Simulation summary

DFT-PBEsol run on NiMn2Cr (P4/mmm), uniaxial strain ε = -0.75% along [100] (remark: doubtful) finished: DOS within ~0.2 eV of EF = 0.910 states/eV per atom, average Fermi velocity = 2.059 10⁵ m/s, spin polarization near the Fermi level = -49.92 %, largest atomic spin magnetic moment = 2.458 Bohr magnetons, energy relative to the unstrained structure = 0.185 meV per atom, uniaxial normal stress (compression negative) = -0.748 GPa